DFT results

Zn$_{2}$ZrSn$_{3}$O$_{10}$ [Cm, monoclinic] was studied in SevenNet-0 (machine-learned potential), where its bulk modulus B equals 137 GPa.

the RhAl$_{3}$(11-20) surface [P6$_{3}$/mmc, hexagonal] (slab thickness = 10.6 Å) was studied in r2SCAN, where its average DOS within approximately ±0.2 eV of the Fermi level equals 0.252 states/eV per atom.

Within vdW-DF-C09, Mo2O2I7Cl [P1] is found to have an average DOS within approximately ±0.4 eV of the Fermi level of 0.541 states/eV per atom.

Within HSE06, the ordered MgSe$_{0.5}$Te$_{0.5}$(110) surface [I-42d, tetragonal] (slab thickness = 4.4 Å) is found to have a theoretical bandgap energy of 3.80 eV.

Within r2SCAN+SOC, a substitutional calcium impurity at the yttrium site (18-fold site) in YPd$_{3}$AuB [P6/mmm, hexagonal] (1 out of 6) (remark: doubtful: it includes the strain energy of another functional's geometry) is found to have an energy of substitution of 0.29 eV.

Within LDA, Sn substituting for Ga in L12 Fe3Ga [Pm-3m] (1 in 8) is found to have an average DOS within approximately ±0.4 eV of the Fermi level of 0.803 states/eV per atom, a spin polarisation near the Fermi level of -27.59 %, a net spin magnetisation per cell of 54.48 μB and a maximum atom-resolved spin moment of 2.285 μB.

Within PBEsol+DMFT, Br4 Cs2 I2 Pd1 [I4/mmm, tetragonal] is found to have a largest screened d-shell local moment in the paramagnetic phase of 0.000 μB and a maximum instantaneous local moment of a d shell of 0.863 μB.

Within HSE06, Bi substituting for Ge (site 1 of 2) in IrPd3Ge2Si2 [Pm] (1 in 8) (remark: doubtful: it includes the strain energy of another functional's geometry) is found to have an energy of substitution of 1.56 eV.

Within BEEF-vdW, the (110) surface of NbRhCoGa [F-43m] (4.3 Å film) is found to have an average DOS within approximately ±0.2 eV of the Fermi level of 1.155 states/eV per atom and a maximum atom-resolved spin moment of 0.000 μB.

A neutral palladium monovacancy in YPd$_{3}$Se$_{4}$ [Pm-3n, cubic] (relative to the pure elements, supercell of 32 atoms) was studied in MACE-MPA-0 (machine-learned potential), where its formation energy equals 0.70 eV.

A neutral molybdenum monovacancy in Ta$_{3}$Mo [Fm-3m, cubic] (Ta-rich case, periodic cell with 32 atoms) was studied in LDA (remark: doubtful: it includes the strain energy of another functional's geometry), where its formation energy equals 4.16 eV.

A substitutional vanadium impurity at the germanium site in Ti$_{4}$Co$_{7}$Ge$_{6}$ [Im-3m, cubic] (1 out of 12) was studied in r2SCAN, where its average DOS within approximately ±0.4 eV of the Fermi level equals 0.624 states/eV per atom.

A neutral oxygen monovacancy (next to 1 V) in HfV$_{2}$WO$_{10}$ [P4, tetragonal] (28-site supercell) was studied in r2SCAN, where its net spin magnetisation per cell equals 2 μB and its maximum atom-resolved spin moment equals 0.678 μB.

Within r2SCAN, the Ti$_{3}$Ta$_{2}$Ru$_{4}$Co(110) surface [P4mm, tetragonal] (slab thickness = 8.6 Å) is found to have an E$_{surf}$ of 2.34 J/m^2.

A substitutional antimony impurity at the sulfur site (site 2 of 4) in Ag$_{2}$ZnSiS$_{4}$ [Pc, monoclinic] (1 out of 16) was studied in PBEsol, where its theoretical highest occupied to lowest unoccupied eigenvalue gap equals 0.156 eV.

Within MACE-MPA-0 (machine-learned potential), Sc2Al4As5Se [C2] is found to have an average volume per atom of 19.5 Å³/atom.

Within HSE06, In3Ga3AsP5 [Pm] is found to have an average bond length from P to its 4 closest atoms of 2.470 Å and an average bond length from As to its 4 closest atoms of 2.543 Å.

Within r2SCAN, MgScPt [Pnma] is found to have an average volume per atom of 18.9 Å³/atom.

Al$_{6}$P$_{5}$Sb [C2, monoclinic] was studied in r2SCAN, where its cell length a equals 12.49 Å, its lattice parameter b equals 5.586 Å and its lattice constant c equals 7.913 Å.

Within PET-OMat-S (machine-learned potential), a substitutional sulfur impurity at the selenium site in Ba$_{4}$SbSe$_{2}$Br [I4/mmm, tetragonal] (1 out of 8) is found to have an energy of substitution of 0.09 eV.

A substitutional antimony impurity at the sulfur site (site 6 of 6) in TaWS$_{3}$Se [Pm, monoclinic] (1 out of 12) was studied in SOGGA (remark: doubtful: the cells may differ in a second way, such as a distortion that only some of them made, so their differences needn't come from the stated change), where its average DOS within approximately ±0.4 eV of the Fermi level equals 0.457 states/eV per atom.

A neutral aluminum monovacancy (site 2 of 2) in MnCo$_{5}$Al$_{4}$ [P4/mmm, tetragonal] (40-site supercell) was studied in r2SCAN (remark: doubtful), where its net spin magnetisation per cell equals 18.14 μB.

Within HISS, a substitutional lutetium impurity at the molybdenum site in powellite (CaMoO$_{4}$) (25% Lu doping) is found to have a theoretical highest occupied to lowest unoccupied eigenvalue gap of 0.810 eV, a net spin magnetisation per cell of 3 μB and a maximum atom-resolved spin moment of 0.860 μB.

A substitutional antimony impurity at the tin site in Sn$_{2}$GeTe$_{4}$ [P-1, triclinic] (1 out of 10) was studied in PBEsol, where its average DOS within approximately ±0.4 eV of the Fermi level equals 0.376 states/eV per atom.